Simulation summary

## Ti impurity in the coherent twin boundary (Σ3 [1-10](111) symmetric tilt) of FCC Cu, taking the place of copper atoms, 6.02 solute atoms per square nanometre
r2SCAN results
remark: the solute's site lies off the boundary plane
minimum Ti-Cu distance: 2.53 angstrom
net atomic charge of the Ti solute from Bader analysis: 1.37 e
extra boundary-normal displacement of the grains compared with the clean boundary (positive = expansion): 0.14 angstrom